Calculated properties

At the PBE0-D3(BJ) level, the gas-phase reaction Ag(hfac)(py) → Ag(hfac) + pyridine (hfac: hexafluoroacetylacetonato, py: pyridine) shows a d_reactant(Ag-N), leaving ligand of 2.142 Å, a total Wiberg-Mayer bond order to the leaving ligand of 0.32, a relaxed stretching force constant of the bond being broken of 112 N/m, a QTAIM charge of the leaving ligand in the reactant of 0.16 e and an electronic dissociation energy with fragments kept at their geometries in the reactant of 137 kJ mol⁻¹.